Calculated properties

## the aqueous cleavage of the Si-N bond of Si(NH2)2-NH in the ring Si(NH2)2NH(SiH2NH) (a cluster model of silicon nitride) by HF with H3O⁺, 3 further explicit waters, etchant at 1 mol/L, its parts already together, associative path
B3LYP-D4/C-PCM results
remark: this method missed its lab check; ωB97M-V's Si-N barriers are far below those from measured etch rates
free energy rise between the two structures that determine the ωB97M-V barrier (25 °C): 5.3 kJ/mol